Simulation summary

Compound  Symmetry  Case  Theory  Remark  Result
diamond-cubic Ge  Fd-3m  Bi on Ge's site next to P on Ge's site, net spin 0 μB at charge +2 and 1 μB at charge +1  HSE06  one charge is never the lowest (negative U); the pair isn't bound at some charges; such energies were too low in their lab check  vertical photoionization energy for electron emission from charge state +1 0.68 eV; vertical PL energy, valence band hole captured by the defect at q = +1 0.11 eV
ZrSiO4  I41/amd  P on Si's site, net spin 1 μB at charge 0 and 0 μB at charge -1, in a metastable form at charge 0  DD-r2SCAN  one charge is never the lowest (negative U); it has rearranged away from the named sites; a lower electronic state was found; such values missed their lab check  vertical photoionization energy for electron emission from charge state -1 5.25 eV; vertical PL energy, valence band hole captured by the defect at q = -1 2.43 eV
wurtzite aluminium nitride  No. 186  Cl_N, net spin 0 μB at charge +2 and 1 μB at charge +1  r2SCAN  such energies were too low in their lab check  vertical photoionization energy for electron emission from charge state +1 2.22 eV; vertical PL energy, valence band hole captured by the defect at q = +1 2.68 eV
hexagonal boron nitride  -  Al_B, net spin 1 μB at charge -1 and 0 μB at charge -2  HSE06  one charge is never the lowest (negative U); such energies were too low in their lab check  vertical photoionization energy for electron emission from charge state -2 1.49 eV; vertical PL energy, valence band hole captured by the defect at q = -2 4.06 eV
α-quartz silicon(IV) oxide  No. 154  B_Si-P_Si complex, net spin 0 μB at charge 0 and 1 μB at charge -1, in a metastable form at charge 0  HSE06  one charge is never the lowest (negative U); such energies were too low in their lab check  vertical photoionization energy for electron emission from charge state -1 4.01 eV; vertical PL energy, valence band hole captured by the defect at q = -1 3.82 eV
monoclinic ZrO2  P21/c  N on O's site, on the O site with 3 Zr neighbours at a mean 2.09 Å, net spin 0 μB at charge +3 and 1 μB at charge +2, in a metastable form at charge +3  DD-r2SCAN  one charge is never the lowest (negative U); a lower electronic state was found; the host also self-traps holes; such values missed their lab check  vertical excitation energy from the VBM to the defect level, initial charge state +3 2.32 eV
monoclinic indium gallium zinc oxide  No. 10  W_In-O_i complex, with its cations ordered, on the In site with 6 O neighbours at a mean 2.19 Å, net spin 0 μB at charge +3 and 1 μB at charge +2, in a metastable form at charge +2  r2SCAN  one charge is never the lowest (negative U); such energies were too low in their lab check  vertical photoionization energy for electron emission from charge state +2 1.26 eV; vertical PL energy, valence band hole captured by the defect at q = +2 0.53 eV
bixbyite diindium trioxide  -  Mo_In-H_i complex, on the In site with 6 O neighbours at a mean 2.19 Å, net spin 1 μB at charge +3 and 2 μB at charge +2  r2SCAN  the pair isn't bound at some charges; such energies were too low in their lab check  vertical photoionization energy for electron emission from charge state +2 1.17 eV
cubic calcium difluoride  -  Y_Ca, net spin 1 μB at charge 0 and 0 μB at charge -1, in a metastable form at charge -1  DD-r2SCAN  one charge is never the lowest (negative U); such values missed their lab check  vertical photoionization energy for electron emission from charge state -1 2.21 eV; vertical PL energy, valence band hole captured by the defect at q = -1 10.55 eV
diamond cubic elemental silicon  -  In_Si-Te_Si complex, net spin 0 μB at charge +1 and 1 μB at charge 0  HISS  depends on the cell's size; such values missed their lab check  vertical photoionization energy for electron emission from charge state 0 0.11 eV; vertical PL energy, valence band hole captured by the defect at q = 0 1.31 eV; vertical excitation energy from the VBM to the defect level, initial charge state +1 1.37 eV
monoclinic hafnium(IV) oxide  No. 14  V_Hf-V_O complex, on the O site with 3 Hf neighbours at a mean 2.08 Å, net spin 2 μB at charge +2 and 1 μB at charge +1  HSE06  the host also self-traps holes; such energies were too low in their lab check  vertical excitation energy from the VBM to the defect level, initial charge state +2 2.17 eV
hexagonal lanthanum sesquioxide  No. 164  Cr_La, net spin 0 μB at charge +3 and 1 μB at charge +2  HISS  a lower electronic state was found; the host also self-traps holes; such values missed their lab check  vertical excitation energy from the VBM to the defect level, initial charge state +3 2.20 eV